Simulation summary

PBEsol gives trigonal ordered Ga0.5Al0.5Sb (P3m1, No. 156) a volume of 28.9 Å³ per atom.
PBEsol predicts that AgInPBr (P2/m) has an a-axis lattice constant of 6.878 Å, a b-axis lattice constant of 3.913 Å, a c lattice constant of 9.724 Å, a mass per unit volume of 6.369 g/cc, an avg. NN distance rNN of 2.652 Å and a conventional unit-cell parameter β of 94.33 deg.
LDA predicts that trigonal GaScYN3 (P3m1, No. 156) has an enthalpy of formation of -1.72 eV atom⁻¹.
r2SCAN+rVV10 gives trigonal Sn4Si4C5Ge3 (P3m1, No. 156) (P = 1.5 GPa) a calculated energy band gap of 0.00 eV.
PBE gives high quartz (silica) (ε_biax = -3% in the (0001) plane) a strain energy of 10.73 meV atom⁻¹ and an average in-plane stress (σxx + σyy)/2 (tensile > 0) of -4.084 GPa.
PBEsol gives SnGeS3Se (P1) (+3% biaxial strain in the (001) plane) a calculated Eg^dir of 1.780 eV.
PBE gives triclinic VTaCdO6 (P-1, No. 2) (P-1-ordered, unlike-pair fraction 67%) (remark: doubtful: it includes the strain energy of another functional's geometry) an energy relative to the Cm ordering of -8.813 meV atom⁻¹.
HSE06 predicts that w-BN (P63mc) (+1% biaxial strain in the (10-10) plane) has a calculated energy band gap of 6.55 eV. When unstrained BN (hexagonal, P63/mmc) is measured, the band gap is 5.9 eV.